Simulation summary

1. SnTiTe4 (space group P2/m), neutral Ti-on-Sn antisite (Ti_Sn), 24 atoms per supercell: PBE+D3(BJ) average outward displacement of the defect's nearest neighbors -0.197 Å, largest host-atom relaxation distance 0.243 Å
2. skutterudite cobalt triarsenide, neutral As vacancy (V_As), 32 atoms per supercell: PBE average outward displacement of the defect's nearest neighbors 0.050 Å, largest host-atom relaxation distance 0.424 Å
3. TiZrHf2O8 (space group I-42m), neutral Hf vacancy (V_Hf), 24 atoms per supercell: PBE average outward displacement of the defect's nearest neighbors 0.365 Å, largest host-atom relaxation distance 0.838 Å
4. ordered Zr0.5Ti0.5N (space group P4/mmm), neutral Ti vacancy (V_Ti), 32 atoms per supercell: PBE average outward displacement of the defect's nearest neighbors 0.125 Å, largest host-atom relaxation distance 0.128 Å